Crystal; Space group; Theory; Result
Ta4CN; P-3m1, no. 164; r²SCAN; "lattice constant a 3.102 Å; lattice constant c 9.770 Å; density 15.29 g/cm³; mean distance to the nearest neighbour 2.180 Å"
ordered Mg0.25Zn0.75S0.75Se0.25; Amm2, no. 38; r²SCAN; "lattice constant a 3.905 Å; lattice constant b 7.822 Å; lattice constant c 11.06 Å; density 3.888 g/cm³; mean distance to the nearest neighbour 2.358 Å; mean distance from S to its 4 nearest neighbours 2.375 Å"